Computed values

* trigonal ScInPbBr6 (space group P312): WC calculated band-gap energy 2.27 eV
* monoclinic InSiGe2C3N (space group Pm): HSE06 calculated band-gap energy 2.85 eV
* monoclinic AuCuO (space group P21/m): SCAN+rVV10 calculated band-gap energy 0.44 eV
* TiSi2-type TiGe2, uniaxially strained by -1.5% along [010]: PBEsol calculated band-gap energy 0.00 eV [measured: unstrained TiGe2 (Fddd): band gap 0 eV (metallic, no gap)]
* rhombohedral KScSSe (space group R3m): HSE06 calculated band-gap energy 2.49 eV
* tetragonal Ru5Pt4 (space group I4/mmm): HSE06 calculated band-gap energy 0.00 eV
* Ti2ZrMoS8 (space group P2/m), on the lattice of Ti2ZrMoSe8: HSE06 calculated band-gap energy 0.00 eV
* triclinic BaAg2SiS3Se (space group P1): WC calculated band-gap energy 0.66 eV
* trigonal Sn7C7Si2 (space group P3m1): HSE06 calculated band-gap energy 0.00 eV
* rhombohedral NaLaIn2I6 (space group R3): HSE06 calculated band-gap energy 3.43 eV
* cubic Mn6FeInO2 (space group Fm-3m), ε_biax = -1.2% in the (001) plane: HSE06 calculated band-gap energy 0.00 eV
* cubic MgTi3C (space group Pm-3m): PBEsol+DMFT calculated band-gap energy 0.00 eV